r²SCAN+D3(BJ) gives pyrite-type GeN₂ a static dielectric constant of 14.
PBEsol gives rhombohedral TlGeI₃ (R3̄, rhombohedral) a static dielectric constant of 22.